Calculated properties

[HSE06 on r2SCAN geometries] a-InGaZnO₄ cooled at a rate of 270 × 10¹² K/s, O atom (bonded to 1 Ga and 2 Zn at 1.91 to 2.01 Å), defect-free, quenched sample 6 (remark: such values missed their lab check; a learned potential made the glass; the sign means little, as η is near 1): ¹⁷O quadrupole coupling constant (C_Q) = -3.11 MHz
[LAK + Landauer transport] Sn at the (112̄1)[11̄00] symmetric tilt grain boundary in hcp Ru, substituting for Ru, 4.77 solute atoms per nm² (remark: the same calculation in r2SCAN missed its lab check on pure metals' clean boundaries; the solute changed the boundary's structure; may not be converged): solute-induced increase in specific grain boundary resistance = 0.314 fΩ m², area-specific resistance = 0.712 fΩ m², mean electron reflectance = 52.8 %, ballistic Landauer conductance per unit area = 0.7419 ×10¹⁵ S/m²
[transition-state theory on rev-vdW-DF2//r2SCAN+rVV10] amorphous SiO₂ surface with an OH density of 4.1 nm⁻², reaction C5H13O2Si* + H2 → C5H14O2Si + H* at a full inhibitor layer of trimethoxy(propyl)silane (bound by Si(nPr)(OMe)3 + H* → SiC5H13O2* + CH4O; 2.8 per nm²), 1.45 nm² cell, gas at 10 Pa (remark: r2SCAN+rVV10 missed its lab check on layers' densities and losses; one patch of a glass that a learned potential made; the slab has a lower form): log k_b (base 10, backward reaction, s⁻¹) at 250 °C = 3.6, log10 of the reaction probability at 250 °C = -27.8
[rev-vdW-DF2//r2SCAN+rVV10] fluorinated α-Al2O3(0001), with 15.3 bridging F per nm², etch step *AlF3 + HCl(g) → *AlF3-Cl + H (on 1 O) (HCl splitting its H-Cl bond), 1.37 nm² cell (remark: not checked against measurements; a lower path may exist; a surface atom is also pulled from its site): E(TS) − E(adsorbed state) = 4.47 eV, saddle-point energy relative to the separated reactants = 4.34 eV, overall activation energy, taken as the largest climb from any state to a later one = 4.47 eV
[RPBE at r2SCAN's lattice] diamond cubic Si (Fd-3m), In on Si's site next to interstitial O, charge 0, Cs symmetry, local vibrational mode: the highest of 2, an asymmetric Si-O-Si stretch: harmonic frequency calculated in the 64-atom host supercell with one k-point = 993 cm-1
[PBEsol ΔSCF on r2SCAN+rVV10 geometries] Mo(110), with half a layer of O in threefold hollows (2×1), C atom (in C8H8O2Ru; bonded to O and Ru) of reacted tricarbonyl(1,3-cyclohexadiene)ruthenium (split into C8H8O2Ru (on Mo and O) and CO (on Mo)), coverage 0.89 per nm² (remark: not checked against measurements; other products may be lower): core-level C 1s binding-energy shift (relative to C bonded to O and Ru in gaseous Ru(chd)(CO)3, after adding the adsorbate-free surface's work function) = -2.00 eV
[transition-state theory on r2SCAN+rVV10] clean TiN(100), reaction [CH3O]* + Hf(NMe2)4 → NMe2* + [CH3O]Hf(NMe2)3 (Hf(NMe2)4 = tetrakis(dimethylamido)hafnium) at a full inhibitor layer of trimethoxy(propyl)silane (bound by Si(nPr)(OMe)3 → SiC5H13O2* + CH3O*; 1.7 per nm²), 1.78 nm² cell, gas at 10 Pa (remark: not checked against measurements; other bonds change too; the separated products may be too high; with estimated vibrations): E_a,des of the gaseous product at 250 °C (Arrhenius) = 1.10 eV, log10 of the prefactor of desorption of the gaseous product in s⁻¹ at 250 °C = 22.6, 250 °C desorption rate constant of the gaseous product, as log10(k/s⁻¹) = 12.0
[RPBE-D3//r2SCAN+rVV10] Si(OEt)4 adsorbed on fluorinated monoclinic HfO2(001), with 7.6 bridging F per nm², coverage 0.95 per nm², reacted: split into SiC6H15O3 (on Hf and O) and C2H5O (on Hf), 1 Si-O bond opened (remark: not checked against measurements; one of several forms of this termination; the surface is metastable, as it has a lower form; other products may be lower): adsorption energy of the reacted state relative to the gas-phase molecule (negative if exothermic) = -1.95 eV